Simulation summary

DD-PBE0 gives oxygen vacancy in amorphous Ga–Zn–O (Ga:Zn = 1:2) (Fermi level at the conduction band edge, relative to ½O2) (remark: a learned potential made the glass; not checked against measurements) a standard deviation over sites of the formation energy (charge +2) of 0.55 eV and a standard deviation over sites of the formation energy (charge 0) of 0.33 eV.
r²SCAN predicts that an O vacancy with two H inside, in amorphous InGaZnO (cation ratio In:Ga:Zn = 5:1:6) (Fermi level at Ec, μ referenced to ½E[O2] and ½E[H2]) (remark: a learned potential made the glass; not checked against measurements; some of its traps are shallow in r2SCAN, and may ionise in a larger cell) has a standard deviation over sites of the formation energy (charge 0) of 0.28 eV.
HISS predicts that fluorine substituting for oxygen in amorphous indium zinc oxide with In:Zn = 1:1 (Fermi level at Ec, μ referenced to ½E[F2] and ½E[O2]) (remark: a learned potential made the glass; not checked against measurements; the sites that gave a value needn't be typical; some sites trap no further electrons; some of its traps are shallow in r2SCAN, and may ionise in a larger cell) has a standard deviation over sites of the formation energy (charge -1) of 1.17 eV.
DD-PBE0 gives an O vacancy holding one H in amorphous In-Ga-Zn oxide (In:Ga:Zn = 2:1:3) (Fermi level at the conduction band minimum, against ½O2 and ½H2) (remark: a learned potential made the glass; not checked against measurements) a standard deviation over sites of the formation energy (charge +1) of 0.40 eV.